Calculated properties

Formula; Symmetry; Case; Theory; Remark; Result
W substituting for Cu at the Σ5 (310)[001] symmetric tilt grain boundary in θ-CuAl2; -; solute coverage 2.2 atoms/nm²; LAK + Landauer transport; "the same calculation in r2SCAN missed its lab check on pure metals' clean boundaries; may include another fault beside the boundary; the solute changed the boundary's structure; may not be converged"; "excess specific resistance relative to the clean boundary 0.704 fΩ m²; area-specific resistance 1.23 fΩ m²; R̄ 52.7 %; Landauer conductance divided by cross-sectional area 0.4291 ×10¹⁵ S/m²"
amorphous In-Ga-Zn oxide (In:Ga:Zn = 2:1:2); -; defect-free; LAK on r2SCAN geometries; "such values missed their lab check; a learned potential made the glass"; "highest average absolute ⁶⁷Zn quadrupole coupling constant C_Q of 7 quenched models 24.4 MHz; 1σ sample-to-sample spread in the mean absolute ⁶⁷Zn quadrupolar coupling constant C_Q across 7 quenched samples 1.9 MHz; average magnitude of the ⁷¹Ga quadrupole coupling constant C_Q, mean of 7 quenched samples 16.5 MHz; gallium-71 mean absolute C_Q (min of 7 quenched samples) 15.6 MHz; mean size of the quadrupole coupling C_Q of ⁷¹Ga, highest of 7 quenched samples 18.5 MHz; 1σ scatter of the mean absolute C_Q = e²qQ/h of ⁷¹Ga over 7 quenched samples 1.0 MHz"
amorphous In-Ga oxide (In:Ga = 1:5); -; "Ga atom (with a share of the trapped electrons; neighbours O at 1.89, 1.95 and 1.98 Å; nearest metal Ga at 2.59 Å; 1.41 Å from the defect) at an O vacancy (charge 0; the missing O was bonded to 3 Ga; nearest metals Ga at 1.4 Å, Ga at 1.6 Å, Ga at 2.8 Å, Ga at 3.2 Å and Ga at 3.4 Å)"; r²SCAN; "not checked against measurements; a learned potential made the glass; with the core hole its sign may differ"; "initial-state Ga 1s core-level shift (CLS) from the mean Ga binding energy in the defect-free film 0.34 eV; initial-state contribution to the Ga 1s binding energy shift, referenced to the same atom with no defect present 0.20 eV"
h-BN; -; boron-aluminum pair (B_N–Al_B), at the measured lattice, charge +3, spin 1/2, about Cs symmetry, nucleus: B with 2 N at 1.40 to 1.43 Å, 3.01 Å from the atom with the most spin, mean of 2 alike; HSE06; in a test radical the isotropic part was over 25% off the all-electron value; "smallest-magnitude ¹¹B A-tensor principal component 0.15 MHz; ¹¹B principal hyperfine component A2 (intermediate in magnitude) -5.48 MHz; largest-magnitude principal value of A(¹¹B) -8.09 MHz; core-polarization contribution to the ¹¹B isotropic hyperfine coupling constant -0.75 MHz"
bare tetragonal SrTiO3(001), SrO-ended; -; ordered monolayer of the carboxylic acid C7H6O2 (R-COOH → RCOO* + H*, R = phenyl, H* on a surface anion), areal density 2.2 nm⁻², 2-molecule supercell; rev-vdW-DF2; "this kind of calculation missed its lab check; such tilts were far too large"; average chain tilt angle with respect to the surface normal 63.5 °
B3-type ZnS with Mg at 41.7% cation-site occupancy; -; unstressed, disorder represented by a single Zn28Mg20S48 quasirandom cell; r²SCAN; not checked against measurements; relative energy with respect to the wurtzite phase 2.5 meV per formula unit
non-crystalline In-Ga oxide of metal composition In:Ga = 1:1; -; "O atom (bonded to 1 In and 2 Ga; 3.46 Å from the defect) at an O vacancy with one H 2.5 Å away (charge -1; as H on metal; the missing O was bonded to 3 In; the metals nearest to the vacant site are In at 1.6 Å, In at 1.9 Å, In at 2.2 Å, Ga at 3.2 Å and In at 3.5 Å)"; LAK on r2SCAN geometries; "such values missed their lab check; a learned potential made the glass; metals trap two of the electrons, and in HSE06 such forms are almost never as stable as charge +1"; NQCC C_Q for ¹⁷O 6.00 MHz
freestanding Hf0.5Zr0.5O2 membrane with (100) faces and 8 cation layers, derived from the tetragonal P42/nmc polymorph; -; top and bottom each with 3 replacement(s) of one O by 2 F per 37 Å² cell, alternating atomic layers of Hf and Zr, (hkl) in the 3.6 × 3.6 × 5.2 Å setting; LDA on r2SCAN+rVV10 geometries; "not checked against measurements; the bare film is only metastable; it may have no barrier to the lower form; only metastable"; ΔE_rxn per O exchanged for 2 F (clean-slab reference, HF consumed, H2O formed, negative if favored) -2.058 eV
the reaction Al(CH3)3* → Al(CH3)2* + CH3* on Pt(111); -; -; harmonic transition-state theory on optB88-vdW//rev-vdW-DF2; "the same calculation in rev-vdW-DF2 missed its lab check on barriers; a reactant or product has no intact minimum; further bonds break past the saddle"; log10 of the reactive sticking probability at 300 °C 0.0
hydroxylated bixbyite In2O3(111), with 3.4 bridging OH per nm²; -; "surface In atom (bonded to 5 O, and to F of the adsorbate; 1.7 Å below the adsorbate-free surface's top heavy atom) beside reacted HF (split into F (on In) and H (on O)), coverage 0.56 per nm²"; PBEsol ΔSCF on r2SCAN+rVV10 geometries; "its lab check passed, but had no case like this; other products may be lower"; In 3d5/2 binding energy shift relative to the substrate peak 0.41 eV
amorphous In-Ga-Zn oxide (In:Ga:Zn = 2:1:3); -; "Zn atom (bonded to 4 O; 3.26 Å from the defect) at an O vacancy holding one H (charge -1; as H on metal; the missing O was bonded to 2 In and 2 Zn; nearest metals In at 1.4 Å, In at 2.3 Å, Zn at 2.4 Å, Zn at 3.1 Å and Zn at 3.1 Å)"; HSE06 on r2SCAN geometries; "such values missed their lab check; a learned potential made the glass; it may ionize in a larger cell; metals trap two of the electrons, and in HSE06 such forms are almost never as stable as charge +1"; ⁶⁷Zn NQCC (C_Q) 31.8 MHz
(Ba, Mo):HfO2, antipolar orthorhombic Pbca, Ba/(all cations) = 6.25%, Mo/(all cations) = 6.25%; -; unstressed, disorder represented by a single Hf28Ba2Mo2O64 quasirandom cell; PBEsol; not checked against measurements; ΔE relative to the polar Pca2_1 phase -7.3 meV per formula unit
tetragonal BaTiO3; #99; substitutional potassium on the barium site; DD-RSH-CAM; "the perfect host is probably unstable at 0 K; this method missed its lab check"; "(+/-) transition level above the valence band 1.16 eV; (+/-) transition level below the conduction band 3.16 eV"
alpha-SnO; #129; hydrogen-nitrogen pair (H_i–N_O), charge 0, atom: O with 4 Sn at 2.10 to 2.26 Å, 4.0 Å from the defect; r2SCAN ΔSCF; such values missed their lab check; "O 1s BE shift vs. pristine crystal 0.34 eV; initial-state component of the oxygen 1s XPS chemical shift, referenced to the defect-free host 0.26 eV; final-state contribution to the O 1s core-level shift relative to the perfect crystal 0.08 eV"
Si-N bond breaking by H2O, with assistance from H3PO4, in the water-solvated SiF3-N(CH3)SiH3 cluster model of SiCN; -; associative pathway, 3 additional explicit waters, etchant concentration 1 mol/L; ωB97M-V/SMD//B3LYP-D4; "this method missed its lab check; no saddle was found, so a constrained structure stands in for it"; electronic energy ΔE of transition state 5 (Si–N scission) with respect to the free reactants -52.7 kJ/mol
protonolysis reaction Mo(OH)2Cl3(g) + H2O(g) → Mo(OH)3Cl2(g) + HCl(g); -; -; transition-state theory with Eckart tunneling on ωB97M-V//ωB97X-D3(BJ); this method missed its lab check on rates; "base-10 logarithm of the high-pressure-limit probability of reaction per collision at 100 °C -6.6; base-10 logarithm of the high-pressure-limit probability of reaction per collision at 200 °C -6.2; base-10 logarithm of the high-pressure-limit probability of reaction per collision at 300 °C -6.0; base-10 logarithm of the high-pressure-limit probability of reaction per collision at 400 °C -5.8"
C DB backed by three Si atoms near the interface of SiO2 with the polar faces of 4H-SiC, interface model 3; -; 0.7 Å into the 4H-SiC from interface 2, the C face, (000-1), of 4H-SiC against SiO2, total charge 0, reaction: C-H → bare C + H in a nearby bond; HSE06; "one path at one site in one model; the bonds that change differ from those named; this method missed its lab check"; "Ea,fwd 3.72 eV; Ea,rev 0.33 eV; energy change of the reaction (products minus reactants) 3.39 eV"
Si–N bond-breaking reaction between H2F3⁻ and a cluster mimicking silicon nitride (Si(NH2)2(OH)-N(SiH3)2) under aqueous conditions; -; associative pathway, 3 additional explicit waters, etchant concentration 1 mol/L; LC-ωPBE-D3(BJ)/SMD//B3LYP-D4; this method missed its lab check; "Gibbs energy change ΔG for forming the prereaction complex from the separated reactants at 25 °C 0.2 kJ/mol; G_rel of the Si–F bond-forming, H-transfer transition state TS1 (25 °C, zero at separated reactants) 35.6 kJ/mol; Gibbs free energy at 25 °C of adduct intermediate Int1 referenced to the infinitely separated reactants -24.4 kJ/mol; ΔG(separated reactants → TS2) at 25 °C with 2 H transfers in TS2 -5.8 kJ/mol; Gibbs free energy of the second intermediate (adduct) relative to the separated reactants at 25 °C -35.8 kJ/mol; Gibbs energy ΔG at 25 °C of the third intermediate (an adduct) referenced to infinitely separated reactants -80.5 kJ/mol"
gaseous AlCl2(NH2); -; name: amidodichloroaluminium; G0W0@ωB97X-D3(BJ)//ωB97X-D3(BJ); not checked against measurements; "ionisation energy of occupied level 8, counted from the highest, degenerate levels grouped 16.0 eV; ionisation energy of occupied level 9, counted from the highest, degenerate levels grouped 17.1 eV; ionisation energy of occupied level 10, counted from the highest, degenerate levels grouped 25.0 eV; ionisation energy of occupied level 11, counted from the highest, degenerate levels grouped 25.3 eV; ionisation energy of occupied level 12, counted from the highest, degenerate levels grouped 26.8 eV"
the gas-phase ion-pair formation e⁻ + MoO2H(iPr-amd) → MoO2H⁻ + iPr-amd⁺ (rearranged) + e⁻; -; iPr-amd: N,N'-diisopropylacetamidinato; B2GP-PLYP-D3(BJ)//ωB97X-D3(BJ); not checked against measurements; 0 K thermochemical threshold energy 8.32 eV
reaction cyclo[CCHCHCHCHCH]* → cyclo[CCCHCHCHCH]* + H* on Ru/Si-terminated CsCl-type RuSi(110) precovered with 12.3 Si per nm²; -; A = 0.97 nm²; rev-vdW-DF2; "this method missed its lab check on clean surfaces' barriers; the barrier may be too high, as the path starts above the reactants' lowest state; the surface itself rearranges"; "reverse activation energy relative to the separately adsorbed products 1.20 eV; transition-state energy relative to that on the clean surface, both referenced to the gas phase 0.02 eV"
the reaction AlH3(N(CH3)3)* → AlH2(N(CH3)3)* + H* on Al/Sc-terminated Al3Sc(111) precovered with 2.5 Me-amd per nm²; -; 2.03 nm² cell, Me-amd: N,N'-dimethylacetamidinate; rev-vdW-DF2; the layer rearranges into a higher form than its reference, and a lower one may exist; "dTS(Al-H), breaking bond 2.13 Å; magnitude of the imaginary frequency at the transition state in the rigid-slab approximation 443 1/cm; q_Bader(ads) at the TS -0.72 e; ΔZPE‡ (forward) -0.04 eV"
Cu hopping along the coincidence-site interface of Rh(111) with Si-terminated cubic 3C-SiC(111); -; surface cell ratio 4:3, misorientation 30°, ε1 = 0.7% and ε2 = 0.7% in SiC; PBEsol; "the same calculation in r2SCAN missed its lab check; an idealized interface; may depend on the cell's width"; "activation energy in the easiest direction minus the bulk value -0.51 eV; effective boundary activation energy with segregation, Qgb + E_seg, minus the bulk activation energy (lowest-Q direction) -0.71 eV"
clean NiSi(010) (Pnma setting, b the shortest axis); -; "surface Ni atom (bonded to 4 Si, and to Cl of the adsorbate; 0.2 Å above the adsorbate-free surface's top heavy atom) beside intact adsorbed AlMeCl2, surface concentration Γ = 0.89 nm⁻²"; r2SCAN+rVV10; "the thin slab distorts; the surface is metastable, as it has a lower form; at best metastable, as a reacted form is lower"; "length of the shortest nickel–silicon bond 2.24 Å; longest Ni–Si bond 2.37 Å; Ni–Cl(ads) bond length 2.38 Å"
decomposition of surface-bound N2H4 to surface-bound NH2NH and H on Mo(321) with 1.2 coadsorbed C6H6 per nm²; -; A = 1.67 nm²; optB88-vdW//rev-vdW-DF2; "the same calculation in rev-vdW-DF2 missed its lab check on clean surfaces' barriers; any barrier to entering the layer is left out"; energy of the activated complex relative to the reactant in the gas phase -1.17 eV
gallium phosphide (GaP); -; interstitial tin diffusion, path: the lowest for long-range travel, charge +2; PBEsol; "a rival form or path lies close; not checked against measurements"; "pressure derivative of the migration barrier, dE_m/dP -1.6 Å^3; dE_m/dε for in-plane biaxial strain, (001) plane (ε > 0 in tension, min. over orientations) -13 meV/%; rate of change of the diffusion barrier with equibiaxial tensile strain in the (001) plane, highest value over orientations 54 meV/%; lowest (signed) strain coefficient of the migration energy among orientations, under uniaxial tension along [110] -22 meV/%; max. dE_m/dε over orientations (uniaxial stress ∥ [110], tensile ε > 0) 44 meV/%"
Ge; -; substitutional tantalum, q = +1, Ta relaxed off-site to a vacancy–interstitial-like geometry, no electron–phonon scattering, defect density 1e20 cm⁻³; PBEsol (partly with r2SCAN force constants) + T-matrix and Boltzmann transport; "the same calculation in r2SCAN missed its lab check on dopants that give free carriers; from a small supercell, whose images affect the defect strongly; the host's gap nearly or wholly closes in this functional; the force constants are rough; sensitive to a small gap between the defect's levels"; "average phonon-defect relaxation rate 1/τ at 0.5 THz, mass mismatch only 0.034 ns⁻¹; average phonon-defect relaxation rate 1/τ at 1 THz, mass mismatch only 0.86 ns⁻¹; average phonon-defect relaxation rate 1/τ at 1.5 THz, mass mismatch only 21 ns⁻¹; average phonon-defect relaxation rate 1/τ at 2 THz, mass mismatch only 39 ns⁻¹; average phonon-defect relaxation rate 1/τ at 3 THz, mass mismatch only 19 ns⁻¹; average phonon-defect relaxation rate 1/τ at 4 THz, mass mismatch only 13 ns⁻¹"
4H-SiC; -; vacancy on the carbon sublattice complexed with substitutional vanadium on the silicon site, at h-C and h-Si lattice sites, total magnetization 2 μB for q = +1 and 1 μB for q = 0; DD-r2SCAN + one-dimensional multiphonon theory with HSE06 coupling; "the spin is unsure; the carrier changes its orbital on the way; from an extrapolated curve; other routes probably dominate; such values missed their lab check badly, and real capture can be far faster"; direct non-radiative multiphonon capture cross-section for electrons at 300 K, defect initially in charge state +1 6.7e-22 cm²
protonolysis reaction Pt(CH3O)F5(g) + CH3OH(g) → Pt(CH3O)2F4(g) + HF(g); -; -; r2SCAN-D4 on a saddle from the learned potential OrbMol-v2; "not checked against measurements; DFT didn't confirm this saddle; a species has a lower, rearranged form; strong spin-orbit coupling is left out"; transition-state electronic energy relative to the separated reactants, triplet path, step 1 of 2 37.8 kJ/mol
hydroxylated monoclinic HfO2(-111), with 2.3 terminal OH and 2.3 bridging OH per nm²; -; "surface Hf atom (bonded to 6 O, and to Cl of the adsorbate; 1.8 Å below the adsorbate-free surface's top heavy atom; one of 2 alike) beside intact adsorbed SiMeCl3, coverage 0.76 per nm²"; PBEsol ΔSCF on r2SCAN+rVV10 geometries; "its lab check passed, but had no case like this; its calibration, in a metal, may not carry over; at best metastable, as a reacted form is lower; less sure for a transition metal in a compound"; EB(Hf 4f7/2) (adsorbate-free surface E_vac = 0, calibrated to one experimental line) 21.02 eV
HfF4 (100) surface; -; reaction Hf* + 4 F* + 4 iPrOH(g) → Hf vacancy + Hf(OiPr)4(g) + 4 HF(g) at a top Hf atom (originally bonded to 6 F), cell area 1.52 nm²; r2SCAN+rVV10; this method missed its lab check on which materials etch; overall reaction energy per removed atom 5.42 eV
amorphous In-Ga-Zn-O (In:Ga:Zn = 3:1:1); -; "O atom (bonded to 3 In and 1 Ga; 2.57 Å from the defect) at interstitial H (charge -1; as H on metal; nearest metals In at 1.8 Å, In at 2.3 Å, In at 2.7 Å, In at 3.0 Å and Ga at 3.2 Å)"; HSE06 on r2SCAN geometries; "such values missed their lab check; a learned potential made the glass; usually not the lowest form at this charge"; NQCC C_Q for ¹⁷O -3.48 MHz